Na3GdBr6 (R3, No. 146), +0.75% uniaxial strain parallel to [0001] / HSEsol / magnetic moment per atom: 0.70 μB per atom
tetramanganese nitride (Pm-3m, No. 221) / revTPSS (remark: doubtful) / magnetic moment per atom: 0.33 μB per atom [observed: saturation moment per atom = 0.192 μB (0 K)]
WVO4 (I-4m2, No. 119), fixed TiVO4 cell / LAK / magnetic moment per atom: 0.46 μB per atom
alpha-Sr2CrO4 (I4/mmm) / WC / magnetic moment per atom: 0.28 μB per atom